With r2SCAN+rVV10, we obtain for ZrNbFe4 (F-43m) a magnetization M of 1.25 μB per atom.
With r2SCANh, we obtain for YCoHfN3 (R3m) a magnetization M of 0.00 μB per atom.
With r²SCAN, we obtain for SrFeCuAs2 (P3m1) a magnetization M of 0.00 μB per atom.
With r2SCAN+rVV10, we obtain for NiAuNO5 (P1) (remark: the magnetic order is undecided) a magnetization M of 0.13 μB per atom.
Calculations on Ta2Ru3 (Pnma) with revTPSS yield a magnetization M of 0.00 μB per atom.
With r²SCAN, we obtain for CsPbAsSe3 (P213) a magnetization M of 0.00 μB per atom.
Calculations on Ti5Si2O (Pnma) with r²SCAN (remark: the magnetic order is undecided) yield a magnetization M of 0.00 μB per atom.
With GGA-PBEsol, we obtain for NbFeSi (Pnma) a magnetization M of 0.00 μB per atom.
With r2SCAN+U, we obtain for ZnMnO2 (Pna21) a magnetization M of 0.00 μB per atom.
Calculations on Co3Ni3Cu (R-3m) with r²SCAN (remark: the magnetic order is undecided) yield a magnetization M of 1.08 μB per atom.
With HSE, we obtain for SrCdSb2O7 (Imma) a magnetization M of 0.00 μB per atom.
With r2SCAN+rVV10, we obtain for Ru3P4 (C2/c) a magnetization M of 0.00 μB per atom.
Calculations on Ga2V4S7 (R3m) with r²SCAN yield a magnetization M of 0.00 μB per atom.
With r²SCAN, we obtain for TiVFe2Ru4 (P4/mmm) a magnetization M of 1.14 μB per atom.
With r²SCAN, we obtain for B2 FeSi a magnetization M of 0.00 μB per atom. When FeSi (phase not stated) is measured, the saturation moment per atom is 0.1 μB (5 K, disordered alloy, per Fe atom, magnetisation measurements).
With r2SCAN+U, we obtain for Mn2Au2O5 (P2/c) (remark: the magnetic order is undecided) a magnetization M of 0.00 μB per atom.